DFT results

[PBEsol (partly with r2SCAN force constants) + T-matrix and Boltzmann transport] 4H-SiC (P63mc), Na on C's site, 4H polytype, hexagonal (h) C site, charge +3, Na relaxed off the site, like an interstitial beside a vacancy, no free-carrier scattering, 1e20 defects/cm³ (remark: the same calculation in r2SCAN missed its lab check on dopants that give free carriers; the defect's scattering is probably a little low; from a small supercell, whose images affect the defect strongly; rough, as a distortion around the defect is nearly unstable): κ_lat perpendicular to c at room temperature = 129 W/(m·K), phonon thermal conductivity parallel to the c-axis at room temperature = 121 W/(m·K)